Calculated properties

At the optB88-vdW//rev-vdW-DF2 level, the surface reaction CoCl2(ads) → CoCl(ads) + Cl(ads) on Co/Si-terminated CoSi(100) initially covered with 15.4 H adatoms per nm² (supercell area of 1.17 nm²) (remark: the same calculation in rev-vdW-DF2 missed its lab check on clean surfaces' barriers; the barrier may be too high, as the path starts above the reactants' lowest state) shows an activation energy from the adsorbed reactant of 0.89 eV, a transition-state energy relative to the gas-phase reactant of -1.88 eV and a transition-state destabilisation relative to the clean surface, both energies referenced to the gas (positive = less stable) of 1.34 eV.
According to RPBE//rev-vdW-DF2, the reaction Rh(CH2CHCH2)(CO)2* → Rh(CO)2* + CH2CHCH2* on Rh(211) precovered with 7.5 NH per nm² (1.07 nm² cell) (remark: the layer rearranges into a higher form than its reference, and a lower one may exist) has an activation energy from the adsorbed reactant of 0.31 eV and a transition-state energy relative to the gas-phase reactant of 0.30 eV.
According to rev-vdW-DF2, the elementary step Hf(NH2)Br3* → Hf(NH)Br3* + H* at the Hf/N-terminated (100) surface of HfN (remark: this method missed its lab check) has an activation energy from the adsorbed reactant of 1.37 eV.
According to RPBE//rev-vdW-DF2, the reaction Ni(iPr-amd)2* → Ni(iPr-amd)* + iPr-amd* on Al/Ni-terminated NiAl(110) precovered with 2.4 CH3 per nm² (1.64 nm² cell, iPr-amd: N,N'-diisopropylacetamidinate) (remark: only an estimate, as no saddle converged; the reactant is unbound in this method, so this means little) has an activation energy from the adsorbed reactant of 0.76 eV.
At the rev-vdW-DF2 level, CH3C(CH2)NC(CH2)NC(CH3)CH3* → CH3C(CH2)NC(CH2)NC(CH2)CH3* + H*, Al/Cu-terminated η2-CuAl(001), axes b < c < a (remark: this method missed its lab check) shows an activation energy from the adsorbed reactant of 1.06 eV.
According to r²SCAN+rVV10//rev-vdW-DF2, the reaction Ru(tmm)(CO)3* → Ru(CO)3* + tmm* on Ru(10-15) precovered with 11.8 H per nm² (1.69 nm² cell, tmm: trimethylenemethane) (remark: the same calculation in rev-vdW-DF2 missed its lab check on clean surfaces' barriers; a ligand is bound by another atom than usual) has an activation energy from the adsorbed reactant of 0.86 eV.
At the rev-vdW-DF2 level, the reaction Ni(CH2CHCH2)(Cp)* → Ni(cyclo[CCHCHCHCH])(CH2CHCH2)* + H* on Si-terminated NiSi2(111) precovered with 2.6 N(CH3)2 per nm² (supercell area of 1.15 nm²) (remark: this method missed its lab check on clean surfaces' barriers) shows an activation energy from the adsorbed reactant of 1.14 eV, a transition-state energy relative to the gas-phase reactant of -0.13 eV and a transition-state destabilisation relative to the clean surface, both energies referenced to the gas (positive = less stable) of 0.60 eV.
At the RPBE//rev-vdW-DF2 level, Si2Cl6* → 2 SiCl3* on Co/Si-terminated CoSi2(110) (remark: DFT didn't follow the whole path; the reactant is unbound in this method, so this means little) shows an activation energy from the adsorbed reactant of 0.67 eV.